Relaxed structures from a DFT study of SiHCl3 adsorbed on Si-terminated tetragonal MoSi2(112) precovered with 2.4 (CH3)3CN per nm²

They can include metastable forms and reference structures, such as a clean host or a free molecule. Learned potentials proposed many of the starting structures, and made any amorphous part.

A slab (C16Cl3H37Mo32N4Si81), relaxed in rev-vdW-DF2 with the first 64 atoms held:
173
Lattice="12.8556 0 0 -0.0108 12.8556 0 0 0 27.5" pbc="T T F"
Si 0.033 0.033 6
Si 6.461 0.033 6
Si 3.244 3.247 6
Si 9.672 3.247 6
Si 0.028 6.461 6
Si 6.456 6.461 6
Si 3.239 9.675 6
Si 9.667 9.675 6
Si 4.03 0.817 6.673
Si 10.458 0.817 6.673
Si 0.814 4.031 6.673
Si 7.242 4.031 6.673
Si 4.025 7.245 6.673
Si 10.453 7.245 6.673
Si 0.808 10.459 6.673
Si 7.236 10.459 6.673
Mo 1.63 1.631 7.321
Mo 8.058 1.631 7.321
Mo 4.841 4.845 7.321
Mo 11.269 4.845 7.321
Mo 1.624 8.059 7.321
Mo 8.052 8.059 7.321
Mo 4.836 11.273 7.321
Mo 11.263 11.273 7.321
Si 5.657 2.445 7.968
Si 12.085 2.445 7.968
Si 2.44 5.659 7.968
Si 8.868 5.659 7.968
Si 5.652 8.873 7.968
Si 12.079 8.873 7.968
Si 2.435 12.087 7.968
Si 8.863 12.087 7.968
Si 0.015 0.015 8.641
Si 6.443 0.015 8.641
Si 3.226 3.229 8.641
Si 9.654 3.229 8.641
Si 0.01 6.443 8.641
Si 6.438 6.443 8.641
Si 3.221 9.657 8.641
Si 9.649 9.657 8.641
Mo 4.042 0.829 9.289
Mo 10.47 0.829 9.289
Mo 0.826 4.043 9.289
Mo 7.253 4.043 9.289
Mo 4.037 7.257 9.289
Mo 10.465 7.257 9.289
Mo 0.82 10.471 9.289
Mo 7.248 10.471 9.289
Si 1.642 1.643 9.937
Si 8.069 1.643 9.937
Si 4.853 4.857 9.937
Si 11.281 4.857 9.937
Si 1.636 8.071 9.937
Si 8.064 8.071 9.937
Si 4.847 11.285 9.937
Si 11.275 11.285 9.937
Si 5.639 2.427 10.609
Si 12.066 2.427 10.609
Si 2.422 5.641 10.609
Si 8.85 5.641 10.609
Si 5.633 8.855 10.609
Si 12.061 8.855 10.609
Si 2.417 12.069 10.609
Si 8.845 12.069 10.609
Mo 0.022 0.019 11.293
Mo 6.45 0.018 11.29
Mo 3.231 3.233 11.285
Mo 9.659 3.232 11.287
Mo 0.017 6.447 11.289
Mo 6.445 6.447 11.29
Mo 3.226 9.659 11.284
Mo 9.654 9.66 11.285
Si 4.026 0.803 11.863
Si 10.455 0.803 11.866
Si 0.811 4.041 11.883
Si 7.239 4.042 11.881
Si 4.021 7.229 11.861
Si 10.449 7.229 11.86
Si 0.804 10.47 11.877
Si 7.233 10.469 11.88
Si 1.63 1.593 12.638
Si 8.057 1.592 12.636
Si 1.625 8.019 12.634
Si 8.052 8.02 12.635
Si 4.801 4.842 12.7
Si 11.23 4.842 12.701
Si 4.795 11.268 12.696
Si 11.224 11.272 12.701
Mo 5.637 2.426 13.16
Mo 12.067 2.426 13.162
Mo 2.409 5.623 13.194
Mo 8.837 5.623 13.194
Mo 5.632 8.851 13.16
Mo 12.059 8.853 13.16
Mo 2.405 12.05 13.19
Mo 8.829 12.051 13.191
Si 6.26 0.073 13.855
Si 12.689 0.075 13.867
Si 3.254 3.221 13.89
Si 9.687 3.223 13.894
Si 6.257 6.501 13.857
Si 12.681 6.504 13.855
Si 3.253 9.649 13.886
Si 9.68 9.654 13.89
Si 3.952 0.84 14.381
Si 10.376 0.838 14.384
Si 0.921 3.785 14.38
Si 7.353 3.783 14.373
Si 3.951 7.262 14.376
Si 10.37 7.272 14.375
Si 0.923 10.207 14.361
Si 7.348 10.208 14.37
N 0.887 5.536 14.941
N 7.312 5.527 14.943
N 0.887 11.947 14.94
N 7.301 11.949 14.94
H 8.359 1.292 16.164
H 8.513 7.651 16.245
H 2.12 1.191 16.254
H 2.145 7.636 16.258
H 0.379 7.902 16.326
H 0.352 1.417 16.374
H 6.592 1.386 16.396
C 0.974 5.805 16.435
C 7.401 5.786 16.44
H 6.743 7.867 16.36
C 0.99 12.187 16.438
C 7.388 12.213 16.436
H 3.07 5.218 16.547
H 9.513 5.25 16.533
H 3.104 11.661 16.509
H 9.528 11.817 16.519
C 1.202 0.817 16.734
C 7.505 0.858 16.708
H 5.234 5.888 16.667
H 11.667 5.988 16.657
C 1.205 7.288 16.717
C 7.595 7.275 16.726
H 5.222 12.18 16.661
H 11.68 12.267 16.671
H 12.272 4.321 16.829
H 1.932 3.898 16.926
H 8.407 3.903 16.911
H 5.904 4.245 16.863
H 2.012 10.303 16.889
H 8.518 10.396 16.894
H 5.994 10.588 16.902
H 12.368 10.633 16.869
C 2.114 4.981 17.037
C 8.566 4.988 17.027
C 2.164 11.389 17.01
C 8.604 11.489 17.016
C 6.082 5.313 17.071
C 12.492 5.376 17.056
C 6.104 11.67 17.08
C 12.534 11.703 17.074
H 1.301 0.962 17.822
H 7.655 1.03 17.785
H 1.272 7.449 17.805
H 7.686 7.432 17.812
Cl 10.66 2.065 17.927
H 2.203 5.202 18.112
H 8.657 5.199 18.104
H 12.519 5.513 18.149
H 2.261 11.598 18.087
H 8.685 11.705 18.093
H 6.111 5.458 18.162
H 6.122 11.847 18.167
H 12.561 11.851 18.165
H 0.254 2.975 19.191
Si 11.756 2.537 19.583
Cl 10.826 4.044 20.611
Cl 11.908 0.884 20.783

A slab (C16Cl3H37Mo32N4Si81), relaxed in rev-vdW-DF2 with the first 64 atoms held:
173
Lattice="12.8556 0 0 -0.0108 12.8556 0 0 0 27.5" pbc="T T F"
Si 0.033 0.033 6
Si 6.461 0.033 6
Si 3.244 3.247 6
Si 9.672 3.247 6
Si 0.028 6.461 6
Si 6.456 6.461 6
Si 3.239 9.675 6
Si 9.667 9.675 6
Si 4.03 0.817 6.673
Si 10.458 0.817 6.673
Si 0.814 4.031 6.673
Si 7.242 4.031 6.673
Si 4.025 7.245 6.673
Si 10.453 7.245 6.673
Si 0.808 10.459 6.673
Si 7.236 10.459 6.673
Mo 1.63 1.631 7.321
Mo 8.058 1.631 7.321
Mo 4.841 4.845 7.321
Mo 11.269 4.845 7.321
Mo 1.624 8.059 7.321
Mo 8.052 8.059 7.321
Mo 4.836 11.273 7.321
Mo 11.263 11.273 7.321
Si 5.657 2.445 7.968
Si 12.085 2.445 7.968
Si 2.44 5.659 7.968
Si 8.868 5.659 7.968
Si 5.652 8.873 7.968
Si 12.079 8.873 7.968
Si 2.435 12.087 7.968
Si 8.863 12.087 7.968
Si 0.015 0.015 8.641
Si 6.443 0.015 8.641
Si 3.226 3.229 8.641
Si 9.654 3.229 8.641
Si 0.01 6.443 8.641
Si 6.438 6.443 8.641
Si 3.221 9.657 8.641
Si 9.649 9.657 8.641
Mo 4.042 0.829 9.289
Mo 10.47 0.829 9.289
Mo 0.826 4.043 9.289
Mo 7.253 4.043 9.289
Mo 4.037 7.257 9.289
Mo 10.465 7.257 9.289
Mo 0.82 10.471 9.289
Mo 7.248 10.471 9.289
Si 1.642 1.643 9.937
Si 8.069 1.643 9.937
Si 4.853 4.857 9.937
Si 11.281 4.857 9.937
Si 1.636 8.071 9.937
Si 8.064 8.071 9.937
Si 4.847 11.285 9.937
Si 11.275 11.285 9.937
Si 5.639 2.427 10.609
Si 12.066 2.427 10.609
Si 2.422 5.641 10.609
Si 8.85 5.641 10.609
Si 5.633 8.855 10.609
Si 12.061 8.855 10.609
Si 2.417 12.069 10.609
Si 8.845 12.069 10.609
Mo 0.022 0.019 11.293
Mo 6.45 0.018 11.29
Mo 3.231 3.233 11.285
Mo 9.659 3.232 11.287
Mo 0.017 6.447 11.289
Mo 6.445 6.447 11.29
Mo 3.226 9.659 11.284
Mo 9.654 9.66 11.285
Si 4.026 0.803 11.863
Si 10.455 0.803 11.866
Si 0.811 4.041 11.883
Si 7.239 4.042 11.881
Si 4.021 7.229 11.861
Si 10.449 7.229 11.86
Si 0.804 10.47 11.877
Si 7.233 10.469 11.88
Si 1.63 1.593 12.638
Si 8.057 1.592 12.636
Si 1.625 8.019 12.633
Si 8.052 8.02 12.635
Si 4.802 4.842 12.701
Si 11.23 4.842 12.701
Si 4.795 11.268 12.696
Si 11.224 11.272 12.7
Mo 5.637 2.426 13.16
Mo 12.067 2.426 13.163
Mo 2.409 5.623 13.193
Mo 8.837 5.623 13.194
Mo 5.633 8.851 13.16
Mo 12.059 8.853 13.16
Mo 2.405 12.05 13.19
Mo 8.829 12.051 13.191
Si 6.26 0.074 13.855
Si 12.689 0.075 13.867
Si 3.255 3.221 13.89
Si 9.687 3.222 13.894
Si 6.258 6.501 13.858
Si 12.681 6.504 13.854
Si 3.253 9.648 13.886
Si 9.68 9.654 13.89
Si 3.952 0.84 14.381
Si 10.377 0.837 14.385
Si 0.921 3.785 14.38
Si 7.353 3.782 14.373
Si 3.952 7.261 14.376
Si 10.37 7.272 14.374
Si 0.923 10.207 14.361
Si 7.348 10.209 14.37
N 0.888 5.536 14.94
N 7.313 5.526 14.943
N 0.887 11.946 14.94
N 7.302 11.95 14.94
H 8.383 1.281 16.171
H 8.512 7.651 16.245
H 2.117 1.192 16.251
H 2.14 7.641 16.255
H 0.374 7.902 16.327
H 0.349 1.415 16.377
H 6.615 1.394 16.39
C 0.975 5.806 16.434
C 7.404 5.785 16.44
H 6.742 7.865 16.362
C 0.99 12.186 16.438
C 7.389 12.213 16.436
H 3.072 5.226 16.547
H 9.516 5.253 16.53
H 3.103 11.661 16.51
H 9.525 11.795 16.521
C 1.2 0.816 16.734
C 7.52 0.856 16.709
H 5.237 5.882 16.67
H 11.667 5.984 16.654
C 1.203 7.29 16.715
C 7.596 7.273 16.727
H 5.223 12.203 16.662
H 11.679 12.265 16.672
H 12.277 4.319 16.829
H 1.939 3.902 16.924
H 8.414 3.903 16.908
H 5.91 4.241 16.866
H 2.012 10.302 16.888
H 8.5 10.385 16.896
H 5.976 10.602 16.896
H 12.367 10.631 16.868
C 2.117 4.985 17.036
C 8.57 4.988 17.025
C 2.163 11.388 17.01
C 8.597 11.477 17.018
C 6.087 5.309 17.072
C 12.494 5.375 17.055
C 6.099 11.682 17.078
C 12.534 11.701 17.074
H 1.303 0.96 17.822
H 7.664 1.027 17.787
H 7.688 7.43 17.813
H 1.271 7.451 17.803
Cl 10.67 2.064 17.971
H 2.205 5.206 18.111
H 8.663 5.198 18.102
H 12.519 5.514 18.147
H 2.26 11.597 18.086
H 8.679 11.693 18.094
H 6.117 5.455 18.163
H 12.561 11.848 18.165
H 6.12 11.854 18.166
H 0.3 2.994 19.149
Si 11.817 2.554 19.587
Cl 10.914 4.067 20.63
Cl 12.015 0.912 20.796

A slab (C16Cl3H37Mo32N4Si81), relaxed in rev-vdW-DF2 with the first 64 atoms held:
173
Lattice="12.8556 0 0 -0.0108 12.8556 0 0 0 27.5" pbc="T T F"
Si 0.033 0.033 6
Si 6.461 0.033 6
Si 3.244 3.247 6
Si 9.672 3.247 6
Si 0.028 6.461 6
Si 6.456 6.461 6
Si 3.239 9.675 6
Si 9.667 9.675 6
Si 4.03 0.817 6.673
Si 10.458 0.817 6.673
Si 0.814 4.031 6.673
Si 7.242 4.031 6.673
Si 4.025 7.245 6.673
Si 10.453 7.245 6.673
Si 0.808 10.459 6.673
Si 7.236 10.459 6.673
Mo 1.63 1.631 7.321
Mo 8.058 1.631 7.321
Mo 4.841 4.845 7.321
Mo 11.269 4.845 7.321
Mo 1.624 8.059 7.321
Mo 8.052 8.059 7.321
Mo 4.836 11.273 7.321
Mo 11.263 11.273 7.321
Si 5.657 2.445 7.968
Si 12.085 2.445 7.968
Si 2.44 5.659 7.968
Si 8.868 5.659 7.968
Si 5.652 8.873 7.968
Si 12.079 8.873 7.968
Si 2.435 12.087 7.968
Si 8.863 12.087 7.968
Si 0.015 0.015 8.641
Si 6.443 0.015 8.641
Si 3.226 3.229 8.641
Si 9.654 3.229 8.641
Si 0.01 6.443 8.641
Si 6.438 6.443 8.641
Si 3.221 9.657 8.641
Si 9.649 9.657 8.641
Mo 4.042 0.829 9.289
Mo 10.47 0.829 9.289
Mo 0.826 4.043 9.289
Mo 7.253 4.043 9.289
Mo 4.037 7.257 9.289
Mo 10.465 7.257 9.289
Mo 0.82 10.471 9.289
Mo 7.248 10.471 9.289
Si 1.642 1.643 9.937
Si 8.069 1.643 9.937
Si 4.853 4.857 9.937
Si 11.281 4.857 9.937
Si 1.636 8.071 9.937
Si 8.064 8.071 9.937
Si 4.847 11.285 9.937
Si 11.275 11.285 9.937
Si 5.639 2.427 10.609
Si 12.066 2.427 10.609
Si 2.422 5.641 10.609
Si 8.85 5.641 10.609
Si 5.633 8.855 10.609
Si 12.061 8.855 10.609
Si 2.417 12.069 10.609
Si 8.845 12.069 10.609
Mo 0.021 0.018 11.292
Mo 6.45 0.02 11.291
Mo 3.232 3.232 11.285
Mo 9.659 3.233 11.285
Mo 0.017 6.447 11.289
Mo 6.444 6.446 11.291
Mo 3.226 9.659 11.285
Mo 9.654 9.659 11.284
Si 4.027 0.804 11.877
Si 10.454 0.802 11.861
Si 0.811 4.041 11.88
Si 7.239 4.04 11.882
Si 4.021 7.229 11.859
Si 10.449 7.229 11.862
Si 0.806 10.47 11.88
Si 7.232 10.471 11.877
Si 1.632 1.592 12.637
Si 8.056 1.592 12.636
Si 1.623 8.02 12.634
Si 8.053 8.019 12.634
Si 4.801 4.84 12.7
Si 11.23 4.842 12.7
Si 4.795 11.273 12.701
Si 11.224 11.269 12.697
Mo 5.639 2.425 13.161
Mo 12.066 2.426 13.161
Mo 2.411 5.623 13.192
Mo 8.835 5.623 13.194
Mo 5.632 8.853 13.16
Mo 12.06 8.851 13.161
Mo 8.834 12.05 13.19
Mo 2.402 12.052 13.19
Si 6.255 0.073 13.865
Si 12.69 0.078 13.858
Si 3.26 3.215 13.889
Si 9.684 3.224 13.89
Si 6.255 6.505 13.856
Si 12.683 6.5 13.857
Si 9.681 9.648 13.886
Si 3.252 9.657 13.889
Si 3.957 0.83 14.421
Si 10.374 0.847 14.374
Si 0.929 3.781 14.372
Si 7.348 3.782 14.376
Si 3.938 7.279 14.37
Si 10.379 7.26 14.381
Si 0.919 10.213 14.366
Si 7.352 10.208 14.362
N 0.888 5.527 14.939
N 7.309 5.529 14.941
N 7.315 11.949 14.936
N 0.876 11.953 14.943
H 8.488 1.233 16.225
H 2.043 7.687 16.211
H 2.048 1.236 16.259
H 8.538 7.635 16.258
H 6.77 7.878 16.347
H 0.274 1.415 16.37
H 6.718 1.401 16.387
C 0.991 5.791 16.433
C 7.394 5.787 16.439
H 0.271 7.852 16.368
C 0.963 12.203 16.44
C 7.423 12.193 16.432
H 9.498 5.227 16.545
H 3.115 5.317 16.483
H 3.087 11.725 16.538
H 9.547 11.716 16.49
C 1.137 0.838 16.735
C 7.595 0.828 16.727
H 11.681 5.826 16.686
H 5.231 5.935 16.657
C 1.148 7.285 16.713
C 7.608 7.273 16.726
H 5.258 12.234 16.697
H 11.653 12.263 16.67
H 5.864 4.275 16.841
H 2.059 3.94 16.901
H 8.376 3.89 16.919
H 12.405 4.207 16.892
H 2.02 10.338 16.885
H 8.49 10.334 16.878
H 5.974 10.609 16.862
H 12.351 10.632 16.863
C 2.189 5.031 17.003
C 8.546 4.974 17.034
C 2.146 11.426 17.021
C 8.618 11.424 16.997
C 6.064 5.337 17.06
C 12.552 5.282 17.085
C 6.13 11.678 17.08
C 12.511 11.702 17.072
H 1.214 0.991 17.823
H 7.71 0.981 17.811
H 4.217 1.644 17.828
H 1.26 7.445 17.797
H 7.684 7.43 17.813
H 8.631 5.19 18.11
H 2.297 5.259 18.073
H 2.222 11.622 18.101
H 8.718 11.636 18.073
H 12.589 5.44 18.174
H 6.089 5.47 18.152
H 6.175 11.807 18.172
H 12.539 11.847 18.163
Si 4.279 1.77 19.301
Cl 6.034 2.671 19.849
Cl 2.708 2.891 19.983
Cl 4.167 12.778 20.18

A slab (C16Cl3H37Mo32N4Si81), relaxed in rev-vdW-DF2 with the first 64 atoms held:
173
Lattice="12.8556 0 0 -0.0108 12.8556 0 0 0 27.5" pbc="T T F"
Si 0.033 0.033 6
Si 6.461 0.033 6
Si 3.244 3.247 6
Si 9.672 3.247 6
Si 0.028 6.461 6
Si 6.456 6.461 6
Si 3.239 9.675 6
Si 9.667 9.675 6
Si 4.03 0.817 6.673
Si 10.458 0.817 6.673
Si 0.814 4.031 6.673
Si 7.242 4.031 6.673
Si 4.025 7.245 6.673
Si 10.453 7.245 6.673
Si 0.808 10.459 6.673
Si 7.236 10.459 6.673
Mo 1.63 1.631 7.321
Mo 8.058 1.631 7.321
Mo 4.841 4.845 7.321
Mo 11.269 4.845 7.321
Mo 1.624 8.059 7.321
Mo 8.052 8.059 7.321
Mo 4.836 11.273 7.321
Mo 11.263 11.273 7.321
Si 5.657 2.445 7.968
Si 12.085 2.445 7.968
Si 2.44 5.659 7.968
Si 8.868 5.659 7.968
Si 5.652 8.873 7.968
Si 12.079 8.873 7.968
Si 2.435 12.087 7.968
Si 8.863 12.087 7.968
Si 0.015 0.015 8.641
Si 6.443 0.015 8.641
Si 3.226 3.229 8.641
Si 9.654 3.229 8.641
Si 0.01 6.443 8.641
Si 6.438 6.443 8.641
Si 3.221 9.657 8.641
Si 9.649 9.657 8.641
Mo 4.042 0.829 9.289
Mo 10.47 0.829 9.289
Mo 0.826 4.043 9.289
Mo 7.253 4.043 9.289
Mo 4.037 7.257 9.289
Mo 10.465 7.257 9.289
Mo 0.82 10.471 9.289
Mo 7.248 10.471 9.289
Si 1.642 1.643 9.937
Si 8.069 1.643 9.937
Si 4.853 4.857 9.937
Si 11.281 4.857 9.937
Si 1.636 8.071 9.937
Si 8.064 8.071 9.937
Si 4.847 11.285 9.937
Si 11.275 11.285 9.937
Si 5.639 2.427 10.609
Si 12.066 2.427 10.609
Si 2.422 5.641 10.609
Si 8.85 5.641 10.609
Si 5.633 8.855 10.609
Si 12.061 8.855 10.609
Si 2.417 12.069 10.609
Si 8.845 12.069 10.609
Mo 0.022 0.019 11.292
Mo 6.45 0.02 11.291
Mo 3.232 3.232 11.285
Mo 9.659 3.233 11.286
Mo 0.017 6.447 11.289
Mo 6.444 6.446 11.291
Mo 3.226 9.66 11.285
Mo 9.654 9.659 11.284
Si 4.027 0.804 11.875
Si 10.454 0.802 11.86
Si 0.811 4.041 11.88
Si 7.239 4.041 11.882
Si 4.021 7.229 11.858
Si 10.449 7.229 11.863
Si 0.806 10.47 11.88
Si 7.232 10.471 11.877
Si 1.632 1.592 12.637
Si 8.057 1.592 12.636
Si 1.623 8.02 12.634
Si 8.053 8.02 12.634
Si 4.801 4.84 12.7
Si 11.229 4.842 12.7
Si 4.796 11.274 12.701
Si 11.224 11.269 12.698
Mo 5.639 2.425 13.162
Mo 12.066 2.427 13.161
Mo 2.411 5.623 13.192
Mo 8.835 5.623 13.194
Mo 5.632 8.853 13.16
Mo 12.06 8.852 13.161
Mo 8.834 12.05 13.19
Mo 2.402 12.052 13.191
Si 6.256 0.072 13.864
Si 12.69 0.079 13.859
Si 3.26 3.215 13.889
Si 9.684 3.224 13.89
Si 6.255 6.505 13.856
Si 12.683 6.5 13.856
Si 9.681 9.647 13.886
Si 3.252 9.658 13.889
Si 3.959 0.829 14.416
Si 10.375 0.846 14.373
Si 0.929 3.782 14.373
Si 7.348 3.782 14.375
Si 3.938 7.28 14.369
Si 10.38 7.26 14.382
Si 0.918 10.214 14.366
Si 7.352 10.208 14.362
N 0.888 5.528 14.938
N 7.31 5.529 14.941
N 7.316 11.949 14.936
N 0.877 11.955 14.944
H 8.5 1.228 16.23
H 2.033 7.696 16.203
H 2.079 1.221 16.266
H 8.546 7.629 16.262
H 6.779 7.879 16.347
H 0.307 1.427 16.37
H 6.73 1.406 16.382
C 0.993 5.794 16.431
C 7.395 5.786 16.439
H 0.261 7.851 16.369
C 0.966 12.204 16.442
C 7.422 12.194 16.432
H 9.496 5.217 16.546
H 3.118 5.33 16.475
H 3.083 11.695 16.539
H 9.544 11.705 16.493
C 1.16 0.836 16.739
C 7.601 0.828 16.728
H 11.682 5.818 16.688
H 5.233 5.944 16.658
C 1.143 7.289 16.71
C 7.614 7.271 16.727
H 5.258 12.251 16.699
H 11.657 12.297 16.674
H 5.857 4.28 16.836
H 2.07 3.95 16.902
H 8.369 3.885 16.919
H 12.416 4.204 16.897
H 1.995 10.325 16.889
H 8.478 10.329 16.882
H 5.96 10.619 16.856
H 12.33 10.654 16.857
C 2.196 5.042 16.999
C 8.543 4.968 17.035
C 2.137 11.411 17.023
C 8.612 11.418 17
C 6.063 5.34 17.059
C 12.557 5.28 17.087
C 6.125 11.686 17.078
C 12.507 11.721 17.072
H 1.236 0.987 17.828
H 7.712 0.98 17.812
H 4.268 1.834 17.821
H 7.688 7.427 17.815
H 1.259 7.451 17.793
H 8.629 5.183 18.111
H 2.306 5.274 18.069
H 2.218 11.609 18.103
H 8.712 11.632 18.075
H 12.596 5.441 18.176
H 6.089 5.47 18.152
H 6.172 11.81 18.17
H 12.537 11.859 18.163
Si 4.337 1.899 19.298
Cl 6.125 2.712 19.877
Cl 2.805 3.04 20.032
Cl 4.171 0.022 20.101
